We ran r²SCAN on SrCu2O3 in Cmmm, No. 65 and found that its conduction-band effective mass along b is 1.8 mₑ, its effective electron mass in the a direction is 2.6 mₑ and its c-axis electron effective mass is 27 mₑ.

We ran r²SCAN on Mg3Sc2TaN6 in C2/m, No. 12 and found that its mean Mg Bader volume is 4.8 Å^3, its mean Sc Bader volume is 8.3 Å^3, its mean Ta Bader volume is 9.7 Å^3 and its mean N Bader volume is 14.8 Å^3.

We ran r²SCAN on Zr4NiN2 in Cmcm, No. 63 and found that its Zr 4d PDOS per atom integrated over occupied states is 2.8, its occupied Zr 4d band centre relative to EF is -2.52 eV, its Ni 3d PDOS per atom integrated over occupied states is 8.8, its occupied Ni 3d band centre relative to EF is -2.40 eV, its N 2p PDOS per atom integrated over occupied states is 4.1 and its occupied N 2p band centre relative to EF is -4.83 eV.

When VCrC in P3m1 is calculated with r²SCAN, the main component Vzz of the EFG tensor at V is -0.70 ×10²¹ V/m², the (Vxx − Vyy)/Vzz at the V site is 0.31, the V quadrupolar coupling constant CQ (absolute value) is 0.876 MHz, the highest-frequency V NQR line is 0.186 MHz, the main component Vzz of the EFG tensor at Cr is -2.42 ×10²¹ V/m² and the (Vxx − Vyy)/Vzz at the Cr site is 0.07.

When Ru2ZnB2 in Cmmm is calculated with r²SCAN, the shear modulus is 99.9 GPa, the tensile modulus is 260 GPa, the Poisson ratio is 0.30, the crystallographic density Dx is 9.16 g/cm^3, the bulk modulus under hydrostatic loading is 201 GPa and the universal anisotropy index A^U is 1.1.

We ran r²SCAN on CrPd5P in P4/mmm, No. 123 and found that its logarithmic volume derivative of the magnetic moment is 0.47 and its bulk modulus under hydrostatic loading is 170 GPa.

When BaMoF5 in P212121 is calculated with r²SCAN+U shifted to the HSE06 gap, the refractive index in the long-wavelength limit is 1.64, the ε∞ is 2.68, the real refractive index (589 nm) is 1.65, the optical anisotropy Δn in the long-wavelength limit is 0.016, the birefringence at a wavelength of 589 nm is 0.016 and the Abbe no. is 60.

We ran r²SCAN on ScPt2Si3 in C2/m (remark: metallic, and in good metals electrons carry most of the heat) and found that its bulk/shear modulus ratio is 2.63, its vl is 5.25 km s⁻¹, its speed of sound (transverse waves) is 2.64 km s⁻¹, its average sound speed v_avg is 2.96 km s⁻¹, its θD is 350 K and its κL,min is 0.92 W/(m·K).